Simulation summary

When the reaction [C4H9S]* + Ru(tmm)(CO)3 → [C4H9S]Ru(tmm)(CO)2* + CO (Ru(tmm)(CO)3 = tricarbonyl(trimethylenemethane)ruthenium) at a full inhibitor layer of butanethiol (bound by BuSH + F* → C4H9S* + HF; 4.2 per nm²), less one molecule per cell, on amorphous HfO2 bearing 6.7 fluorine atoms per square nanometer (1.19 nm² cell, gas at 10 Pa) is calculated with transition-state theory on ωB97M-V//r2SCAN+rVV10 (remark: not checked against measurements; an unconfirmed saddle; one patch of a glass that a learned potential made; the separated products may be too high; the slab has a lower form; with estimated vibrations), the log10 of the net rate per site in s⁻¹, ignoring competing reactions (150 °C) is -14.2, the log10 of the net rate per site in s⁻¹, ignoring competing reactions (250 °C) is -11.7 and the log10 of the net rate per site in s⁻¹, ignoring competing reactions (350 °C) is -9.9. We ran transition-state theory on r2SCAN+rVV10 on the reaction Ru(cymene)(chd·H)* + H2 → RuH(cymene)* + chd·H2 on non-crystalline Ta2O5 (OH coverage 4.7 nm⁻²) carrying the adduct of O-H* + Ru(cymene)(chd) → O-Ru(cymene)(chd·H)* (1.27 nm² cell, gas at 10 Pa) (remark: not checked against measurements; a higher saddle may lie on the way; a lower path may exist; one patch of a glass that a learned potential made; other bonds change too; the saddle may be that of another motion; the slab has a lower form) and found that its log10 of the net rate per site in s⁻¹, ignoring competing reactions (150 °C) is -8.3, its log10 of the net rate per site in s⁻¹, ignoring competing reactions (250 °C) is -6.1, its log10 of the net rate per site in s⁻¹, ignoring competing reactions (350 °C) is -4.6 and its log10 of the net rate per site in s⁻¹, ignoring competing reactions (450 °C) is -3.5. We ran transition-state theory on optB88-vdW//r2SCAN+rVV10 on the reaction Ge-H* + MoOCl4 → Ge-MoOCl3* + HCl on H/Ge(100)-(2×1) at one H per dimer atom (1.28 nm² cell, gas at 10 Pa) (remark: r2SCAN+rVV10 missed its lab check on sticking probabilities; an electron probably moves on adsorption; the path was followed in a higher electronic state; with estimated vibrations) and found that its log10 of the net rate per site in s⁻¹, ignoring competing reactions (150 °C) is 0.3, its log10 of the net rate per site in s⁻¹, ignoring competing reactions (250 °C) is 0.5, its log10 of the net rate per site in s⁻¹, ignoring competing reactions (350 °C) is 0.4 and its log10 of the net rate per site in s⁻¹, ignoring competing reactions (450 °C) is 0.4. We ran transition-state theory on rev-vdW-DF2//r2SCAN+rVV10 on the reaction Mo(C6H6)2 → C12H11Mo* + H* (by C-H scission, and then H2O leaves to the gas, taking the surface's OH with it) on a-MoO3 with 4.1 OH/nm² (Mo native oxide model) (1.46 nm² cell, gas at 10 Pa) (remark: this method missed its lab check on sticking probabilities; a higher saddle may lie on the way; a lower path may exist; a structure isn't fully relaxed; an upper limit; its electronic state is in doubt; one patch of a glass that a learned potential made; other bonds change too; the path was followed in a higher electronic state) and found that its log10 of the net rate per site in s⁻¹, ignoring competing reactions (150 °C) is 0.0, its log10 of the net rate per site in s⁻¹, ignoring competing reactions (250 °C) is 3.3, its log10 of the net rate per site in s⁻¹, ignoring competing reactions (350 °C) is 4.1 and its log10 of the net rate per site in s⁻¹, ignoring competing reactions (450 °C) is 4.1.